First-principles data

formula  symmetry  case  method  remark  ¹³⁹La A-tensor principal component (smallest in magnitude) [MHz]  principal ¹³⁹La hyperfine coupling of second-largest magnitude [MHz]  eigenvalue of the ¹³⁹La hyperfine interaction tensor with the largest absolute value [MHz]
hexagonal La2O3  P-3m1  N on O's site next to a vacancy of O, charge 0, spin 1/2, on the O site with 6 La at a mean 2.73 Å and the O site with 4 La at a mean 2.39 Å, about Cs symmetry, nucleus: La with 1 N at 2.33 Å and 5 O at 2.33 to 2.84 Å, 4.09 Å from the atom with the most spin, mean of 2 alike  hybrid DFT (HSE06)  the isotropic part lacks core polarization  89.3  90.6  145